Calculated properties

The etch step COF2(g) → COF (on 1 N) + F (on 1 Si) (COF2 breaking its C-F bond) on clean β-Si3N4(10-10) surface (computational cell spanning 1.32 nm² in the surface plane) was studied in r²SCAN+rVV10, where its highest occupied level of the slab relative to the vacuum level before reaction equals -5.13 eV, its slab LUMO energy vs. vacuum before the reaction step equals -3.27 eV and its dipole change Δμ per cell along the outward surface normal (TS minus starting surface) equals 0.44 e Å.
The reaction O-SiH(NMe2)2* + Me2NNH2 → O-SiH(NMe2)(NHNMe2)* + HNMe2 (co-reactant's ligand exchange; following O-H* + SiH(NMe2)3 → O-SiH(NMe2)2* + HNMe2; the grafted Si is bonded to one O of the surface) on hydroxylated α-cristobalite SiO2(101) (single silanols, 4.9 OH/nm²) (calculated in a cell of 1.63 square nanometers) was studied in r²SCAN+rVV10, where its highest occupied level of the slab relative to the vacuum level before the reaction equals -5.45 eV, its energy of the slab's lowest unoccupied state relative to the vacuum level before reaction equals -1.02 eV, its highest occupied level of the slab relative to the vacuum level after the reaction and removal of any gaseous product equals -5.67 eV and its slab LUMO energy relative to vacuum after the reaction step (any gaseous product removed) equals -1.04 eV.